First-principles data

Compound & Symmetry & Case & Functional & Remark & Result \\
\hline
CHCHCHCHCHCH* → CHCHCHCHCHC* + H* on Pt(111) & - & - & rev-vdW-DF2 & - & d(C–H) at the transition state for the bond being cleaved 1.47 Å; ν‡ (magnitude of the imaginary frequency, fixed slab) 732 1/cm; net Bader charge of the adsorbate at the transition state -0.12 e; zero-point energy correction to the forward activation energy -0.16 eV \\
slab model of the orthorhombic Pbcn Hf0.5Zr0.5O2 (110) surface (free-standing, 4 cation layers) & - & indexed with a = 5.0 Å, b = 5.7 Å, c = 5.2 Å, alternating Hf/Zr layers, coverage of 3 H2O per 39 Å² surface cell on each side & LDA on r2SCAN+rVV10 geometries & not checked against measurements; it may have no barrier to the lower form; some molecules are loosely bound and turn easily; sensitive to the arrangement of H; only metastable & absolute vacuum-level difference between the two surfaces 0.52 eV \\
amorphous In-Ga oxide (In:Ga = 1:5) & - & O atom (bonded to 1 In and 2 Ga; 3.73 Å from the defect) at interstitial H (charge -1; as a hydroxyl; nearest metals Ga at 2.5 Å, Ga at 2.6 Å, Ga at 2.8 Å, Ga at 3.0 Å and Ga at 3.2 Å) & r2SCAN meta-GGA & such values missed their lab check; a learned potential made the glass; metals trap two of the electrons, and in HSE06 such forms are almost never as stable as charge +1; includes a lasting rearrangement of the glass & nuclear quadrupole coupling constant C_Q of ¹⁷O 4.75 MHz; EFG asymmetry parameter η 0.58 \\
interstitial H in amorphous In-Ga-Mg oxide (In:Ga:Mg = 1:1:1) & - & charge +1, as a hydroxyl whose O is bonded to Mg at 2.09 Å, In at 2.13 Å, In at 2.36 Å, with the next O 2.04 Å from H & r2SCAN meta-GGA & a learned potential made the glass; this method's wavenumbers just missed their lab check & O-H stretching frequency in the harmonic approximation 3412 1/cm; r(O–H) 0.983 Å; Bader charge of the hydrogen atom 0.60 e \\
one Y atom on free-standing monolayer 1H-MoSe2 with a vacancy of one Mo and three of its Se neighbours (cut from the upper face) & - & where it lands from below & r2SCAN+rVV10 & this method missed its lab check & out-of-plane position relative to the sheet center plane -1.62 Å \\
the reaction Al(N(CH3)2)Br* → Al(N(CH3)2)* + Br* on Al-terminated D023-ZrAl3(110) & - & - & rev-vdW-DF2 & this method puts whole depositions too far uphill & surface reaction energy ΔE, each adsorbate in its own cell 0.38 eV \\
surface reaction SiH2N(CH3)2* → N(CH3)2* + SiH2* on tetragonal MoSi2(110) (Mo/Si termination) & - & - & optB88-vdW//rev-vdW-DF2 & not checked against measurements & surface reaction energy ΔE, each adsorbate in its own cell 0.10 eV \\
a-Ga-Zn-O (cation ratio Ga:Zn = 1:5) & - & O atom (bonded to 2 Ga and 1 Zn; 3.00 Å from the defect) at an O vacancy with one H 2.3 Å away (charge -1; as H on metal; the missing O was bonded to 2 Ga and 1 Zn; the metals nearest to the vacant site are Ga at 1.6 Å, Ga at 1.8 Å, Zn at 2.5 Å, Zn at 2.9 Å and Zn at 3.3 Å) & r2SCAN meta-GGA & such values missed their lab check; a learned potential made the glass; metals trap two of the electrons, and in HSE06 such forms are almost never as stable as charge +1 & nuclear quadrupole coupling constant C_Q of ¹⁷O -3.56 MHz; EFG asymmetry parameter η 0.48 \\
zinc-blende boron nitride & - & B-site Mg complexed with a vacant N site (Mg_B–Va_N), charge -1, spin 1/2, about Cs symmetry, nucleus: B with 4 N at 1.56 Å, 2.46 Å from the atom with the most spin & r2SCAN on HSE06 geometries & in a test radical the isotropic part was over 25% off the all-electron value & ¹¹B Fermi contact term A_iso 14.8 MHz; dipolar hyperfine coupling T of ¹¹B (A∥ = a_iso + 2T) 1.34 MHz \\
clean NiSi(010) surface (indexed in Pnma with b as the shortest axis) & - & C atom (bonded to N and 3 C) of intact adsorbed tBuNH2, surface coverage 0.89 nm⁻² & r2SCAN ΔSCF on r2SCAN+rVV10 geometries & its lab check passed, but had no case like this; the thin slab distorts; the surface is metastable, as it has a lower form; the hole is probably overscreened in this small cell & BE(C 1s) relative to the Fermi edge with single-line experimental calibration 287.03 eV \\
attack of aqueous HF2⁻ on the SiGe cluster model Si(OH)3-Si(SiH3)(GeH3)2 with cleavage of the Si–Si bond & - & extra explicit waters: 3, etchant: 1 M, mechanism: associative & LC-ωPBE-D3(BJ)/SMD//B3LYP-D4 & this method missed its lab check & free energy of the pre-reaction complex with respect to the isolated reactants at 25 °C 8.0 kJ mol⁻¹; activation free energy from the separated reactants to the first transition state (Si–F bond formation) at 25 °C 59.3 kJ mol⁻¹; ΔG(INT1, adduct) at 25 °C relative to separated reactants 33.0 kJ mol⁻¹; G(TS2) − G(separated reactants) for the Si–Si bond-breaking step at 25 °C 56.7 kJ mol⁻¹; Gibbs free energy change at 25 °C from the separated reactants to the second intermediate, with the bond broken and a new group bonded to the central atom 32.5 kJ mol⁻¹; free energy of the H-transfer transition state TS3 relative to the isolated reactants at 25 °C 36.8 kJ mol⁻¹ \\
product complex of the gas-phase abstraction Al(CH3CH(CH3)O)(CH3)2 + O → Al(CH3CH(CH2)O)(CH3)2 + OH & - & total spin 1 & r2SCAN-D4//ωB97X-D3(BJ) & not checked against measurements & H(298 K) − ΣH(free reactants, 298 K) -259.9 kJ mol⁻¹ \\
2H-tungsten diselenide & - & Se-site Cl complexed with Se-site O (Cl_Se–O_Se), 2H polytype, at the measured lattice, charge +1, C3v symmetry, atom: the defect's O, with 3 W as neighbours & r2SCAN meta-GGA & - & highest local vibrational mode (LVM) frequency with only this atom allowed to move 500 1/cm; Einstein wavenumber along the intermediate principal axis (all other atoms fixed) 496 1/cm; Einstein wavenumber along the softest principal axis (all other atoms fixed) 494 1/cm \\
molybdenum (Mo) & Im-3m, No. 229 & Au impurity on the (110) surface, (5 4 -1) vicinal without reconstruction, 11.5 Å wide terraces separated by steps running along [1-11], Au–Au spacing 8.1 Å parallel to the steps & GGA-PBEsol & the same calculation in r2SCAN+rVV10 missed its lab check & step binding energy (most stable step site vs. most stable terrace site, positive if the step is favored) 0.28 eV; change in step energy per unit length on moving Au from the terrace to the step -34 meV/Å; log10 enrichment factor of the preferred step site over the preferred terrace site from dilute-limit Boltzmann statistics at 25 °C 4.7; log10 enrichment factor of the preferred step site over the preferred terrace site from dilute-limit Boltzmann statistics at 200 °C 3.0; log10 enrichment factor of the preferred step site over the preferred terrace site from dilute-limit Boltzmann statistics at 400 °C 2.1 \\
the reaction Cu(P(CH3)3)(acac)* → Cu(CH3C(O)CHC(CH2)O)(P(CH3)3)* + H* on Cu(111) & - & acac: acetylacetonate & r2SCAN+rVV10//rev-vdW-DF2 & this method puts whole depositions too far uphill & surface reaction energy ΔE, each adsorbate in its own cell 0.06 eV \\
MeOH adsorbed on GaN(0001), with three Cl for every four top Ga atoms & - & molecular adsorption, coverage 0.95 nm⁻² & r2SCAN+rVV10 & the slab has an unscreened polarization field; at best metastable, as a reacted form is lower in r2SCAN+rVV10 & E_def(surface) 1.00 eV; adsorbate distortion energy 0.12 eV; adsorbate-surface interaction energy relative to the deformed fragments -1.76 eV; non-local dispersion part of the adsorption energy -0.24 eV; change in zero-point energy upon adsorption 0.09 eV; ω_max of the adsorbate (harmonic) 3222 1/cm \\